harmonic transition-state theory on r²SCAN+rVV10//rev-vdW-DF2 gives *AlH → *Al + *H on the mixed Al/Ir-terminated IrAl(110) surface (remark: the same calculation in rev-vdW-DF2 missed its lab check on barriers; an earlier saddle may be higher; only an estimate, as no saddle converged) a log10 k_fwd (s⁻¹) at 200 °C of 9.4, a log10 k_fwd (s⁻¹) at 300 °C of 10.1, a log10 k_fwd (s⁻¹) at 400 °C of 10.5 and a log10 k_b (s⁻¹ per site, unit coverages) at 300 °C of 8.8.
r2SCAN predicts that a defect pair of Si replacing In and Si replacing In in bixbyite In₂O₃ (charge +2, on the In site with 6 O at 2.13 to 2.23 Å) (remark: such values missed their lab check, which had only other elements) has an initial-state In 3d core-level binding energy shift relative to the pristine crystal for an atom 4.5 Å from the defect center of 0.37 eV and an initial-state In 3d core-level binding energy shift relative to the pristine crystal for an atom 5.2 Å from the defect center of 0.27 eV.
PBE0-D3(BJ) predicts that the gas-phase reaction MgEtCl → MgCl + Et has a length of the Mg-C bond to the dissociating ligand before dissociation of 2.083 angstrom, a total Wiberg-Mayer bond order to the leaving ligand of 0.57, a relaxed bond force constant k_relaxed for the bond that dissociates of 158 N/m, a Q_Bader(L), L = leaving ligand, reactant geometry of -0.72 e and a D_e (frozen fragment geometries) of 268 kJ mol⁻¹.
r2SCAN gives the bcc W(110) / Si-terminated fluorite NiSi2(111) junction (listed from the bottom up, matched at 15:8 surface cells, strained by up to 2%, each crystal's close-packed rows turned from the last one's by 5°) (remark: this method missed its lab check; an idealized interface) an adhesion work of NiSi₂ atop W of 3.24 J/m^2.
ωB97M-V/C-PCM//B3LYP-D4 gives Si–Si bond breaking by HF attack on Si(OH)₂F-SiH₃ in water (cluster model for Si) (3 further explicit waters, etchant at 1 mol/L, associative path) (remark: this method missed its lab check) a maximum Gibbs energy rise from the reactants or any minimum to a later transition state at 25 °C of 91.3 kJ mol⁻¹ and a decadic logarithm of the Eyring–Polanyi rate per bond in s⁻¹ at 25 °C with etchant at 1 mol dm⁻³ of -3.2.
r2SCAN gives an O atom (bonded to 2 In and 1 Ga; to 3 In and 1 Ga without the defect; 2.27 Å from the defect) at an O vacancy (charge +2; the missing O was bonded to 2 In and 1 Ga; nearest metals In at 2.0 Å, In at 2.2 Å, Ga at 2.3 Å, In at 3.6 Å and Zn at 3.8 Å) in amorphous 10:1:1 indium-gallium-zinc oxide (remark: not checked against measurements; a learned potential made the glass; includes a lasting rearrangement of the glass; without the cell's charged background, about 0.2 eV higher per unit of positive charge; with the core hole its sign may differ) an initial-state O 1s core-level binding energy shift relative to the O average in the defect-free film of 0.74 eV and an initial-state O 1s core-level binding energy shift relative to the same atom in the defect-free structure of 0.58 eV.
r²SCAN+rVV10 predicts that the reaction [C8H17O3P]H* + MoCl5 → [C8H17O3P]MoCl4* + HCl at a full inhibitor layer of octylphosphonic acid (bound by OctPO3H2 + NH2* → PC8H18O3* + NH3; 4.3 per nm²), less one molecule per cell, on amorphous Si₃N₄ surface with 4.3 NH₂ nm⁻² and 4.3 NH nm⁻² (1.16 nm² cell) (remark: not checked against measurements; an unconfirmed saddle; its edge-sharing tetrahedra may be unusually reactive; one patch of a glass that a learned potential made; the reference layer relaxed to a lower form; the slab has a lower form) has an apparent barrier (transition state vs. separated reactants) of 0.46 eV and an activation barrier from the adsorbed state of 0.97 eV.
r²SCAN+rVV10 predicts that Ir adatom on a free-standing 1T-HfSe₂ monolayer containing a single top-layer Se vacancy (where it lands from above) (remark: the spin state depends on the k-mesh) has a Hirshfeld moment on Ir of 0.02 μ_B and a total magnetization of 1 μ_B.